First-principles data

| Crystal | Space group | System | Functional | Average nearest-neighbor distance ⟨d_NN⟩ [Å] | Separation of the film's two opposite outermost atomic planes [Å] | min. internuclear distance [Å] |
|---|---|---|---|---|---|---|
| hexagonal dihafnium sulfide (Hf2S) | P6_3/mmc | (10-11) surface plane, 8.4 Å film | r²SCAN | 2.583 | 7.352 | 2.547 |
| Ti2NbRu6Al3 | P-3m1 | (10-10) surface, 11.1 Å film | r²SCAN | 2.545 | 9.812 | 2.390 |